Calculated properties

We ran DFT-r2SCAN on Ga10 Pd1 Ti4 Zn1 (Pmmm, No. 47) and found that its B0 is 117 GPa.

When the O4 Rb4 Ti1(021) surface (C2/c, No. 15) is calculated with DFT-r2SCAN, the E_vac − E_VBM is 2.6 eV.

We ran DFT-r2SCAN on O7 Rb4 V2 (P-3m1, No. 164) and found that its B0 is 24 GPa.

When WC-type tantalum mononitride is calculated with DFT-r2SCAN, the E_f is -1.3 eV atom⁻¹. In the lab, TaN (hexagonal) shows a formation enthalpy of -251 kJ/mol (298 K).

We ran DFT-r2SCAN on a neutral Os vacancy (V_{Os}) in Er1 Os1 (Pm-3m, No. 221) (remark: 4f moments left out) and found that its change in net magnetic moment per vacancy is 0.00 μ_B.

We ran r2SCAN+rVV10 on Cu2 Ge1 Ni1 (Pmmn, No. 59) and found that its density is 9.16 g cm⁻³, its formation energy ΔEcp relative to the most competing phases is 61 meV atom⁻¹, its cohesive energy is 4.39 eV atom⁻¹ and its electronic density of states at the Fermi level N(EF) is 0.34 per eV per atom.

When the Hg4 O25 Ta4 Ti6(31-1) surface (P2, No. 3) is calculated with r2SCAN+U, the γ_surf is 0.9 J m⁻².

We ran DFT-r2SCAN on B2 Fe1 Hf2 Ir5 (P4/mbm, No. 127) and found that its E_f is -0.8 eV atom⁻¹.